In2Ga6Se5S3 (P3m1, no. 156) (+1.6% uniaxial strain parallel to [11-20]) was studied in PBE+D3(BJ), where its mean atomic volume equals 24.7 Å³ per atom.

Within Stillinger-Weber (force field), Zn5Se4Te (I-4m2, no. 119) is found to have a mean atomic volume of 24.0 Å³ per atom.

Within LCBOP (force field), lonsdaleite (C) (ε_biax = -2% in the (0001) plane) is found to have a lowest optical phonon frequency at Γ (imaginary shown as negative) of 719.8 cm-1.

InGaAl2N4 (indium gallium aluminum nitride) (P-42m, no. 111) (applied [110]–[001] shear of +2.25%) was studied in DFT-PBEsol, where its electron band mass equals 0.21 m_0.

Within DFT-r2SCAN, WS3 (tungsten sulfide) (P6/mmm, no. 191) (remark: doubtful: it includes the strain energy of another functional's geometry) is found to have a formation energy of -0.09 eV atom⁻¹.

LuAlO3 (lutetium aluminum oxide) (I4/mcm, no. 140) was studied in DFT-PBE, where its formation energy equals -3.25 eV atom⁻¹.

Pb2HfZrO6 (I4mm) was studied in SevenNet-0 (machine-learned potential), where its mean atomic volume equals 14.9 Å³ per atom.

Mo4Se5S3 (Cm) (+1% uniaxial strain along [010]) was studied in rev-vdW-DF2 (remark: doubtful), where its electron band mass equals 0.66 m_0.

Within DFT-PBE, Gd3AlB (Pm-3m) (on the lattice of Gd3AlC) is found to have a net spin moment of 4.33 μ_B/atom.

TlCuTiN2 (thallium copper titanium nitride) (P-4m2, no. 115) was studied in PET-OMat-S (machine-learned potential), where its single-crystal elastic constant C11 equals 156.2 GPa, its single-crystal elastic constant C12 equals 85.47 GPa, its single-crystal elastic constant C13 equals 28.59 GPa, its single-crystal elastic constant C33 equals 80.19 GPa and its single-crystal elastic constant C44 equals -4.22 GPa.

W4S5Se3 (Pm, no. 6) was studied in PBE+D3(BJ), where its average of the 6 shortest interatomic distances from the W site equals 2.456 angstrom.

NiS (P4/nmm) (at 2 GPa) was studied in LAK, where its density of states within about 0.2 eV of the Fermi energy equals 0.983 states/eV per atom and its mean magnitude of the group velocity on the Fermi surface equals 3.567 10⁵ m/s.